DFT results

Task: estimate the AMSET without the carriers' screening of phonons (r2SCAN's bands fitted to HSE06's, with spin-orbit coupling) result for TiCu₃NaSe₄ (Cm, #8).
Answer: mobility of electrons at 900 K by AMSET 1 cm²/(V s), peak power factor with electrons at 900 K by AMSET 2.7 μW/(cm K²), Seebeck coefficient with 10¹⁹ electrons per cm³ at 900 K by AMSET -561 μV/K, peak figure of merit with electrons at 900 K for an assumed lattice 0.23, mobility of electrons at 900 K by AMSET along the second-best axis 1 cm²/(V s) and rate at which polar phonons scatter electrons in the pure crystal at 900 K 460.4 per ps

Q: What does AMSET without the carriers' screening of phonons (r2SCAN's bands fitted to HSE06's, with spin-orbit coupling) give for BiTlS₄ (Ibca, #73) (temperature: 900, bands: hse06, carriers: electrons, doping: 19)?
A: The mobility of electrons at 900 K by AMSET is 12 cm²/(V s), the mobility of electrons at 900 K by AMSET along the second-best axis is 12 cm²/(V s), the share of polar phonons in the pure crystal's scattering of electrons at 900 K is 97 %, the rate at which polar phonons scatter electrons in the pure crystal at 900 K is 300.0 per ps, the mobility with 10¹⁹ electrons per cm³ at 900 K by AMSET is 12 cm²/(V s) and the conductivity with 10¹⁹ electrons per cm³ at 900 K by AMSET is 20 S/cm.

Task: estimate the AMSET without the carriers' screening of phonons (r2SCAN's bands fitted to HSE06's, with spin-orbit coupling) result for schafarzikite-type ZnSb₂O₄ (temperature: 900, bands: hse06, carriers: electrons, doping: 19).
Answer: mobility of electrons at 900 K by AMSET 1 cm²/(V s), mobility of electrons at 900 K by AMSET along the second-best axis 0.0 cm²/(V s), share of polar phonons in the pure crystal's scattering of electrons at 900 K 95 %, rate at which polar phonons scatter electrons in the pure crystal at 900 K 785.9 per ps, mobility with 10¹⁹ electrons per cm³ at 900 K by AMSET 1 cm²/(V s) and conductivity with 10¹⁹ electrons per cm³ at 900 K by AMSET 2 S/cm

Task: estimate the AMSET, without screening, in r2SCAN with spin-orbit coupling result for Bi₈Sn₂AuCo₉Zr₆Hf₄ (P4̄, #81) (temperature: 900, carriers: electrons, doping: 19).
Answer: mobility of electrons at 900 K by AMSET 6 cm²/(V s), Seebeck coefficient with 10¹⁹ electrons per cm³ at 900 K by AMSET -584 μV/K and peak power factor with electrons at 900 K by AMSET 33.2 μW/(cm K²)

Task: estimate the AMSET without the carriers' screening of phonons (r2SCAN's bands fitted to HSE06's, with spin-orbit coupling) result for ZnPdO2 (P42/mmc) (temperature: 900, bands: hse06, carriers: electrons, doping: 19).
Answer: mobility of electrons at 900 K by AMSET 4 cm²/(V s), mobility of electrons at 900 K by AMSET along the second-best axis 4 cm²/(V s), share of polar phonons in the pure crystal's scattering of electrons at 900 K 91 %, rate at which polar phonons scatter electrons in the pure crystal at 900 K 314.5 per ps, mobility with 10¹⁹ electrons per cm³ at 900 K by AMSET 4 cm²/(V s) and conductivity with 10¹⁹ electrons per cm³ at 900 K by AMSET 6 S/cm

Task: estimate the AMSET without the carriers' screening of phonons (r2SCAN's bands fitted to HSE06's, with spin-orbit coupling) result for CdSb₂I₂ (R3̄m, #166) (temperature: 900, bands: hse06, carriers: electrons, doping: 19).
Answer: mobility of electrons at 900 K by AMSET 12 cm²/(V s), mobility of electrons at 900 K by AMSET along the second-best axis 13 cm²/(V s), share of polar phonons in the pure crystal's scattering of electrons at 900 K 91 %, rate at which polar phonons scatter electrons in the pure crystal at 900 K 226.8 per ps, mobility with 10¹⁹ electrons per cm³ at 900 K by AMSET 11 cm²/(V s) and conductivity with 10¹⁹ electrons per cm³ at 900 K by AMSET 18 S/cm

Task: estimate the AMSET without the carriers' screening of phonons (r2SCAN's bands fitted to HSE06's, with spin-orbit coupling) result for TlW3Re3Se8 (R3) (temperature: 900, bands: hse06, carriers: electrons, doping: 19).
Answer: mobility of electrons at 900 K by AMSET 5 cm²/(V s), mobility of electrons at 900 K by AMSET along the second-best axis 5 cm²/(V s), share of polar phonons in the pure crystal's scattering of electrons at 900 K 98 %, rate at which polar phonons scatter electrons in the pure crystal at 900 K 177.8 per ps, mobility with 10¹⁹ electrons per cm³ at 900 K by AMSET 5 cm²/(V s) and conductivity with 10¹⁹ electrons per cm³ at 900 K by AMSET 8 S/cm

Q: What does AMSET without the carriers' screening of phonons (r2SCAN's bands fitted to HSE06's, with spin-orbit coupling) give for Ag3Ge5P6 (I-43m) (temperature: 900, bands: hse06, carriers: electrons, doping: 19)?
A: The mobility of electrons at 900 K by AMSET is 222 cm²/(V s), the mobility of electrons at 900 K by AMSET along the second-best axis is 222 cm²/(V s), the share of polar phonons in the pure crystal's scattering of electrons at 900 K is 95 %, the rate at which polar phonons scatter electrons in the pure crystal at 900 K is 25.6 per ps, the mobility with 10¹⁹ electrons per cm³ at 900 K by AMSET is 166 cm²/(V s) and the conductivity with 10¹⁹ electrons per cm³ at 900 K by AMSET is 267 S/cm.

Q: What does AMSET without the carriers' screening of phonons (r2SCAN's bands fitted to HSE06's, with spin-orbit coupling) give for InO (I4/mmm) (temperature: 900, bands: hse06, carriers: electrons, doping: 19)?
A: The mobility of electrons at 900 K by AMSET is 51 cm²/(V s), the mobility of electrons at 900 K by AMSET along the second-best axis is 33 cm²/(V s), the share of polar phonons in the pure crystal's scattering of electrons at 900 K is 97 %, the rate at which polar phonons scatter electrons in the pure crystal at 900 K is 167.9 per ps, the mobility with 10¹⁹ electrons per cm³ at 900 K by AMSET is 42 cm²/(V s) and the conductivity with 10¹⁹ electrons per cm³ at 900 K by AMSET is 67 S/cm.

Q: What does AMSET without the carriers' screening of phonons (r2SCAN's bands fitted to HSE06's, with spin-orbit coupling) give for tetradymite-type Bi₂TeSe₂?
A: The mobility of electrons at 900 K by AMSET is 73 cm²/(V s), the Seebeck coefficient with 10¹⁹ electrons per cm³ at 900 K by AMSET is -132 μV/K, the mobility of electrons at 900 K by AMSET along the second-best axis is 106 cm²/(V s), the rate at which polar phonons scatter electrons in the pure crystal at 900 K is 116.1 per ps, the share of polar phonons in the pure crystal's scattering of electrons at 900 K is 93 % and the conductivity with 10¹⁹ electrons per cm³ at 900 K by AMSET is 192 S/cm.

Q: What does AMSET without the carriers' screening of phonons (r2SCAN's bands fitted to HSE06's, with spin-orbit coupling) give for MgSb2 (I4122) (temperature: 900, bands: hse06, carriers: electrons, doping: 19)?
A: The mobility of electrons at 900 K by AMSET is 65 cm²/(V s), the mobility of electrons at 900 K by AMSET along the second-best axis is 80 cm²/(V s), the share of polar phonons in the pure crystal's scattering of electrons at 900 K is 77 %, the rate at which polar phonons scatter electrons in the pure crystal at 900 K is 67.7 per ps, the mobility with 10¹⁹ electrons per cm³ at 900 K by AMSET is 57 cm²/(V s) and the conductivity with 10¹⁹ electrons per cm³ at 900 K by AMSET is 92 S/cm.

Q: What does AMSET without the carriers' screening of phonons (r2SCAN's bands fitted to HSE06's, with spin-orbit coupling) give for ScCuBaS₃ (Cmcm, #63)?
A: The mobility of electrons at 900 K by AMSET is 6 cm²/(V s), the peak power factor with electrons at 900 K by AMSET is 4.7 μW/(cm K²), the Seebeck coefficient with 10¹⁹ electrons per cm³ at 900 K by AMSET is -393 μV/K, the peak figure of merit with electrons at 900 K for an assumed lattice is 0.32, the mobility of electrons at 900 K by AMSET along the second-best axis is 4 cm²/(V s) and the rate at which polar phonons scatter electrons in the pure crystal at 900 K is 414.5 per ps.

Task: estimate the AMSET without the carriers' screening of phonons (r2SCAN's bands fitted to HSE06's, with spin-orbit coupling) result for V₂O₅ (Cc, #9) (temperature: 900, bands: hse06, carriers: electrons, doping: 19).
Answer: mobility of electrons at 900 K by AMSET 2 cm²/(V s), mobility of electrons at 900 K by AMSET along the second-best axis 1 cm²/(V s), share of polar phonons in the pure crystal's scattering of electrons at 900 K 98 %, rate at which polar phonons scatter electrons in the pure crystal at 900 K 583.9 per ps, mobility with 10¹⁹ electrons per cm³ at 900 K by AMSET 2 cm²/(V s) and conductivity with 10¹⁹ electrons per cm³ at 900 K by AMSET 2 S/cm

Q: What does AMSET without the carriers' screening of phonons (r2SCAN's bands fitted to HSE06's, with spin-orbit coupling) give for ScInO3 (R-3)?
A: The mobility of electrons at 900 K by AMSET is 9 cm²/(V s), the peak power factor with electrons at 900 K by AMSET is 2.3 μW/(cm K²), the Seebeck coefficient with 10¹⁹ electrons per cm³ at 900 K by AMSET is -308 μV/K, the peak figure of merit with electrons at 900 K for an assumed lattice is 0.18, the mobility of electrons at 900 K by AMSET along the second-best axis is 9 cm²/(V s) and the rate at which polar phonons scatter electrons in the pure crystal at 900 K is 374.5 per ps.

Task: estimate the AMSET without the carriers' screening of phonons (r2SCAN's bands fitted to HSE06's, with spin-orbit coupling) result for RaLa2ZnTe5 (I4/mcm) (temperature: 900, bands: hse06, carriers: electrons, doping: 19).
Answer: mobility of electrons at 900 K by AMSET 8 cm²/(V s), mobility of electrons at 900 K by AMSET along the second-best axis 11 cm²/(V s), share of polar phonons in the pure crystal's scattering of electrons at 900 K 98 %, rate at which polar phonons scatter electrons in the pure crystal at 900 K 399.9 per ps, mobility with 10¹⁹ electrons per cm³ at 900 K by AMSET 8 cm²/(V s) and conductivity with 10¹⁹ electrons per cm³ at 900 K by AMSET 12 S/cm

Q: What does AMSET without the carriers' screening of phonons (r2SCAN's bands fitted to HSE06's, with spin-orbit coupling) give for ZnAc₂BaTe₅ (I4/mcm, #140) (temperature: 900, bands: hse06, carriers: electrons, doping: 19)?
A: The mobility of electrons at 900 K by AMSET is 6 cm²/(V s), the mobility of electrons at 900 K by AMSET along the second-best axis is 9 cm²/(V s), the share of polar phonons in the pure crystal's scattering of electrons at 900 K is 98 %, the rate at which polar phonons scatter electrons in the pure crystal at 900 K is 500.5 per ps, the mobility with 10¹⁹ electrons per cm³ at 900 K by AMSET is 6 cm²/(V s) and the conductivity with 10¹⁹ electrons per cm³ at 900 K by AMSET is 10 S/cm.